First-principles data

Task: estimate the PBEsol result for N_O (next to 2 Al and 1 As) in orthorhombic aluminum arsenate (space group Cmmm) (on 1 of 32 sublattice sites).
Answer: substitution energy E_sub 4.8 eV

Q: What does vdW-DF-cx give for P_B in tetragonal dicobalt boride (space group I4/mcm) (on 1 of 8 sublattice sites) (remark: doubtful: it includes the strain energy of another functional's geometry)?
A: The substitution energy E_sub is 0.2 eV.

Q: What does SevenNet-0 (machine-learned potential) give for Mg substituting for Ti in TiRhAs (space group P31m) (1 in 9)?
A: The substitution energy E_sub is 0.5 eV.

Q: What does PBEsol give for In_Al (site 1 of 3) in orthorhombic Ca2MgAu3Al4 (space group C222) (on 1 of 12 sublattice sites) (remark: doubtful: it relaxed to a cell whose proportions differ from the given one's by over 8%)?
A: The substitution energy E_sub is 0.5 eV.

Task: estimate the r²SCAN result for Nb_Ta in tetragonal tantalum arsenide (space group I41md) (on 1 of 18 sublattice sites).
Answer: substitution energy E_sub -0.3 eV

Q: What does HSE06 give for Hf substituting for Ti in Gd2Ti2O7 (space group Fd-3m) (1 in 8) (remark: doubtful: it includes the strain energy of another functional's geometry)?
A: The substitution energy E_sub is -1.0 eV.

Task: estimate the r²SCAN result for Sn_As in thortveitite-type calcium pyroarsenate (space group C2/m) (on 1 of 6 sublattice sites) (remark: doubtful: two programs disagree under PBEsol).
Answer: substitution energy E_sub 2.3 eV

Task: estimate the HSE06 result for Ti_Zr in beta-zirconium monosilicide (on 1 of 12 sublattice sites).
Answer: substitution energy E_sub 0.7 eV

Task: estimate the PBEsol result for Si_Ga (next to 1 As and 3 P) in monoclinic Ga6P2As3Sb (space group Pm) (on 1 of 12 sublattice sites) (remark: doubtful).
Answer: substitution energy E_sub 1.2 eV

Task: estimate the HSE06 result for Be_Ni in B2 nickel monoaluminide (on 1 of 16 sublattice sites) (remark: doubtful).
Answer: substitution energy E_sub 1.5 eV

Task: estimate the PBEsol result for Ta_V in tetragonal VAgGa (space group P4/nmm) (on 1 of 8 sublattice sites).
Answer: substitution energy E_sub 0.5 eV

Q: What does rVV10 give for Sb_Mo (site 2 of 3) in trigonal TaMo3Se6Te2 (space group P3m1) (on 1 of 9 sublattice sites)?
A: The substitution energy E_sub is 3.2 eV.